Crystal & Case & Functional & Remark & Energy of the segregated solute minus that of the solute on a substitutional site in bulk Cu [eV] \\
\hline
beryllium at the Σ5 (310)[001] symmetric tilt grain boundary in fcc copper & Cu substitutional site, 2.1 Å off the boundary plane, 1 solute/0.81 nm² & r²SCAN & this method missed its lab check & 0.00 \\